{"formula": "alpha-alumina", "sg": "R-3c", "case": "Be_Al center, charge +2, spin 3/2, about C3 symmetry, nucleus: O with 4 Al at 1.87 to 2.03 Å, 2.47 Å from the atom with the most spin, mean of 3 alike", "xc": "HSE06 hybrid DFT", "¹⁷O A_iso [MHz]": -6.73, "¹⁷O dipolar hyperfine coupling T (A∥ = a_iso + 2T) [MHz]": -8.24, "e²qQ/h for ¹⁷O [MHz]": -1.02, "η_EFG": 0.88, "∫(ρ↑ − ρ↓) dV over the atom's Voronoi cell [electrons]": 0.141, "local s-channel spin population (PAW-sphere projection) [electrons]": 0.004}
{"formula": "monoclinic zirconia", "case": "(Y_Zr + N_O) complex, charge -1, spin 1/2, on the O site with 4 Zr at a mean 2.21 Å, about C1 symmetry, nucleus: O with 3 Zr at 2.14 to 2.21 Å and 1 Y at 2.25 Å, 2.75 Å from the atom with the most spin", "xc": "HSE06 hybrid DFT", "remark": "this charge is never the stable one", "¹⁷O A_iso [MHz]": -6.63, "¹⁷O dipolar hyperfine coupling T (A∥ = a_iso + 2T) [MHz]": -4.05, "e²qQ/h for ¹⁷O [MHz]": 1.30, "η_EFG": 0.63, "∫(ρ↑ − ρ↓) dV over the atom's Voronoi cell [electrons]": 0.022, "local s-channel spin population (PAW-sphere projection) [electrons]": 0.001}
{"formula": "monoclinic hafnium oxide", "sg": "P21/c", "case": "Os_Hf center, charge +2, spin 1, about C1 symmetry, nucleus: O with 1 Os at 2.02 Å and 3 Hf at 2.23 to 2.35 Å, 2.02 Å from the atom with the most spin", "xc": "DD-PBE0 on HSE06 geometries", "¹⁷O A_iso [MHz]": -4.05, "¹⁷O dipolar hyperfine coupling T (A∥ = a_iso + 2T) [MHz]": -4.75, "e²qQ/h for ¹⁷O [MHz]": -5.66, "∫(ρ↑ − ρ↓) dV over the atom's Voronoi cell [electrons]": 0.087}
{"formula": "rutile germanium dioxide", "case": "Mo_Ge center, charge 0, spin 1, about D2h symmetry, nucleus: O with 3 Ge at 1.88 to 1.91 Å, 3.93 Å from the atom with the most spin, mean of 8 alike", "xc": "PBEsol on HSE06 geometries", "¹⁷O A_iso [MHz]": -1.49, "¹⁷O dipolar hyperfine coupling T (A∥ = a_iso + 2T) [MHz]": -0.24, "e²qQ/h for ¹⁷O [MHz]": 7.77, "∫(ρ↑ − ρ↓) dV over the atom's Voronoi cell [electrons]": 0.002}